First-principles data

Within r2SCAN, Nb-doped Σ3 (112)[1$\bar{1}$0] symmetric tilt grain boundary of fcc Ir (Ir substitutional site, 3.7 Å off the boundary plane, 1 solute/0.72 nm²) (remark: this method missed its lab check) is found to have a solute binding energy relative to a substitutional site in bulk Ir, negative if bound of 0.16 eV.